Computed values

| Compound | Space group | Functional | Remark | Highest Γ-point phonon frequency [cm-1] |
|---|---|---|---|---|
| Ru$_2$PtPd | P4/mmm, no. 123 | DFT (LDA) | without LO-TO splitting | 221 |